Calculated properties

We ran optB88-vdW//rev-vdW-DF2 on the reaction Ti(HN(CH3)2)(N(CH3)2)(NH)* → Ti(N(CH3)2)(NH)* + HN(CH3)2* on N/Ti-terminated TiN(100) (remark: the same calculation in rev-vdW-DF2 missed its lab check) and found that its activation barrier from the adsorbed reactant is 0.61 eV.
When N on O's site in ZrSiO4 (space group I41/amd) (charge 0, spin 1/2, about Cs symmetry, nucleus: Zr with 7 O at 2.12 to 2.30 Å and 1 N at 2.19 Å, 2.19 Å from the atom with the most spin) is calculated with HSE06 (remark: the isotropic part is numerically unsure by about 3 MHz; the isotropic part lacks core polarization), the isotropic ⁹¹Zr hyperfine coupling a is 14.0 MHz.
When the gas-phase dissociative ionization e⁻ + MoO2Me → MoO2⁺ + CH3 + 2 e⁻ is calculated with B2GP-PLYP-D3(BJ)//ωB97X-D3(BJ) (remark: not checked against measurements; spin-contaminated), the thermochemical threshold energy at 0 K is 11.63 eV.
We ran r2SCAN on an O atom (bonded to 1 In and 3 Zn; 2.87 Å from the defect) at an O vacancy (charge +2; the missing O was bonded to 4 In; nearest metals In at 2.2 Å, In at 2.5 Å, In at 2.6 Å, In at 2.6 Å and Zn at 2.9 Å) in amorphous In-Zn mixed oxide with a molar In-to-Zn ratio of 1:3 (remark: not checked against measurements; a learned potential made the glass; without the cell's charged background, about 0.2 eV higher per unit of positive charge; with the core hole its sign may differ) and found that its initial-state O 1s binding-energy shift (relative to its element's mean in the defect-free film) is 0.43 eV and its initial-state O 1s binding-energy shift (relative to the same atom without the defect) is 0.32 eV.
We ran r2SCAN-D4/SMD//B3LYP-D4 with 12 explicit outer waters on the aqueous half-reaction [Au(OH)(H2O)3]²⁺ + 2 e⁻ ⇌ [Au(OH)(H2O)] + 2 H2O (remark: the method's mean absolute error on like measurements is 0.30 V) and found that its standard reduction potential vs SHE is 1.03 V.
We ran LAK on r2SCAN geometries on an O atom (bonded to 2 In and 3 Zn; 3.18 Å from the defect) at an O vacancy holding one H (charge -1; as H on metal; the missing O was bonded to 2 In and 1 Zn; nearest metals In at 1.6 Å, In at 1.8 Å, Zn at 2.3 Å, In at 3.2 Å and In at 3.3 Å) in amorphous In-Zn mixed oxide with a molar In-to-Zn ratio of 1:1 (remark: such values missed their lab check; a learned potential made the glass; the structure isn't a minimum in HSE06; it may ionize in a larger cell; metals trap two of the electrons, and in HSE06 such forms are almost never as stable as charge +1) and found that its quadrupole coupling C_Q of ¹⁷O is -1.87 MHz.
We ran LDA on C-doped polar orthorhombic HfO2 (Pca2₁) with C on 3.12% of cation sites (stress-free, one quasi-random Hf31CO64 cell) (remark: not checked against measurements) and found that its Hill bulk modulus is 228 GPa and its Hill shear modulus is 112 GPa.
We ran ωB97M-V//r2SCAN+rVV10 on HNMe2 adsorbed on hydroxylated monoclinic HfO2(-111), with 2.3 terminal OH and 2.3 bridging OH per nm² (coverage 0.76 per nm², intact) (remark: not checked against measurements) and found that its adsorption energy (negative if bound) is -1.59 eV.
When Ru2BaP2 (space group I4/mmm, tetragonal) (r2SCAN structure) is calculated with r2SCAN + SOC, the product ρλ of resistivity and mean free path (constant mean free path, along a) is 20.0 ×10⁻¹⁶ Ω m², the product ρλ of resistivity and mean free path (constant mean free path, along c) is 35.6 ×10⁻¹⁶ Ω m² and the product ρλ of resistivity and mean free path (constant mean free path, from the conductivity's mean over directions) is 23.4 ×10⁻¹⁶ Ω m².
When near-interfacial V_O defect with one H atom added, a-Al2O3 on a-In3GaZn2O8 (5.2 Å into the amorphous Al2O3 from interface 1) is calculated with HSE06 (remark: one site in one model; shallow levels aren't counted; the passivant doesn't stay bonded at the defect; includes a wider rearrangement of the stack), the stable charge across the gap of amorphous In3GaZn2O8 is 3 e.
We ran rev-vdW-DF2 on the band of the bend of OH bonded to two Ga (the 3rd highest in wavenumber of 6 such; 2 modes per cell) on hydroxylated β-Ga2O3(010) surface with 5.8 terminal and 5.8 bridging OH groups per nm² (1.4 nm² cell) (remark: not checked against measurements) and found that its infrared intensity (per cell, field normal to the surface) is 21 km/mol.
When a single Ru adatom at the triangular-microfacet B-type step edge of Ru(0001), Co-substituted at every third edge site is calculated with transition-state theory on PBEsol (remark: the same calculation in r2SCAN+rVV10 missed its lab check on barriers; functionals disagree on its spin; the added element's arrangement is assumed), the rate per path of descending the step by a hop (25 °C) is 3.2 s⁻¹, the rate per path of descending the step by a hop (100 °C) is 780 s⁻¹, the rate per path of descending the step by a hop (250 °C) is 410000 s⁻¹ and the rate per path of descending the step by a hop (400 °C) is 1.3e+07 s⁻¹.
When a regular O atom near the interface of amorphous Al2O3 on ZnO(11-20) (0.8 Å into the amorphous Al2O3 from interface 2, total charge +1, reaction: O-H → H on another O, sought towards the channel's middle) is calculated with r2SCAN + harmonic transition-state theory (remark: one path at one site in one model; only H's modes are counted; no tunnelling; not checked against measurements), the kinetic isotope effect on the forward rate, hydrogen over deuterium (at 125 °C) is 3.3 and the kinetic isotope effect on the forward rate, hydrogen over deuterium (at 400 °C) is 2.1.
When an intermediate formed when WOCl4 undergoes gas-phase ligand exchange with BH3 to yield WH(O)Cl3 and BH2Cl (singlet, with both the old and the new bonds) is calculated with ωB97X-D3(BJ), the W-Cl distance (bond that the reaction breaks) is 2.62 Å, the W-Cl Mayer bond order (bond that the reaction breaks) is 0.40, the B-H distance (bond that the reaction breaks) is 1.35 Å, the B-H Mayer bond order (bond that the reaction breaks) is 0.44, the W-H distance (bond that the reaction forms) is 1.85 Å and the W-H Mayer bond order (bond that the reaction forms) is 0.47.
When tricarbonyl(trimethylenemethane)ruthenium adsorbed on a full inhibitor layer of acetic acid (bound by AcOH + NH2* → C2H3O2* + NH3; 4.3 per nm²) on a-Si3N4 surface bearing 4.3 NH2 groups and 4.3 NH groups per nm² (1.16 nm² cell) is calculated with HSE06-D3(BJ)//r2SCAN+rVV10 (remark: not checked against measurements; one patch of a glass that a learned potential made; the slab has a lower form), the molecular adsorption energy (negative if bound) is -0.67 eV.
When the reaction Hf(NMe2)4 → Hf(NMe2)3* + NMe2* (Hf(NMe2)4 = tetrakis(dimethylamido)hafnium) on bare Mo(110) surface (1.12 nm² cell, gas at 10 Pa) is calculated with transition-state theory on optB88-vdW//r2SCAN+rVV10 (remark: r2SCAN+rVV10 missed its lab check on sticking probabilities; a higher saddle may lie on the way; with estimated vibrations), the log10 of the rate constant of the reaction from the adsorbed state in s⁻¹ (250 °C) is 8.3.
When the aqueous cleavage of the B-N bond of B(OH)2-NHB(NH2)2 (a cluster model of boron nitride) by water (3 further explicit waters, in pure water, associative path) is calculated with B3LYP-D4/C-PCM (remark: this method missed its lab check), the Gibbs energy rise at 25 °C (between the two points that set ωB97M-V's barrier) is 85.0 kJ/mol.
We ran HSE06 + transition-state theory with a kT/h prefactor on an O dangling bond on a single Si near the SiO2/Si(001) interface (model 2) (3.4 Å into the amorphous SiO2 from interface 2, total charge 0, reaction: O-H → bare O + H in a nearby bond) (remark: one path at one site in one model; an end point may not be fully relaxed; not checked against measurements) and found that its log10 of the zero-point-corrected forward rate per second (at 125 °C) is -32.2 and its log10 of the zero-point-corrected forward rate per second (at 400 °C) is -13.6.
When the aqueous reaction Ga(OH)2(H2O)-OSi(OH)3 + HCl (Ga–O cleavage, Ga silicate cluster model) (3 further explicit waters, etchant at 1 mol/L, its parts already together, a path on which the metal first binds the new group) is calculated with B3LYP-D4/C-PCM (remark: this method missed its lab check; the metal has fewer neighbors than in many solids, so may react far more easily than its film; the metal may hold too few waters; ωB97M-V's barriers on metals are below measured ones; forms with a further bridge, which can be much lower, were left out), the Gibbs energy rise at 25 °C (between the two points that set ωB97M-V's barrier) is 39.9 kJ/mol.
When AlCl/IrAl(110), Al/Ir-terminated surface (1.02 nm² cell) is calculated with rev-vdW-DF2 (remark: not checked against measurements; the surface itself rearranges; a forced packing, past saturation), the mean adsorption energy per adsorbate (negative if bound) (10.8 per nm²) is -2.38 eV.
We ran harmonic transition-state theory on rev-vdW-DF2 on PO_ads → O_ads + P_ads on NbSi2(10-12), Si-terminated (remark: this method missed its lab check on barriers) and found that its log10 of the forward rate constant in s⁻¹ (200 °C) is 11.3, its log10 of the forward rate constant in s⁻¹ (300 °C) is 11.6 and its log10 of the forward rate constant in s⁻¹ (400 °C) is 11.8.
When Ir_3/WC(0001)-W (clean surface, W-terminated) (unreacted with the surface) is calculated with r2SCAN+rVV10 (remark: this method missed its lab check), the energy of the heaped or upright form less the flat-lying form is 3.63 eV.
When HCHO adsorbed on Si-terminated ZrSi2(021) (axes c < a < b) is calculated with rev-vdW-DF2 (remark: this method missed its lab check), the adsorption energy (negative if bound) is -1.90 eV and the formation energy (against CH4(g), H2O(g) and H2(g)) is 0.44 eV.
We ran r2SCAN on an In atom (bonded to 5 O; 3.70 Å from the defect) at an O vacancy holding two H (charge 0; as two H on metals; the missing O was bonded to 4 Zn; nearest metals Zn at 1.9 Å, Zn at 2.0 Å, Zn at 2.1 Å, Zn at 2.1 Å and Zn at 3.7 Å) in amorphous 1:1:4 indium-gallium-zinc oxide (remark: such values missed their lab check, which had only other elements; a learned potential made the glass; includes a lasting rearrangement of the glass; the sign means little, as η is near 1) and found that its quadrupole coupling C_Q of ¹¹⁵In is 154 MHz and its field-gradient asymmetry η is 1.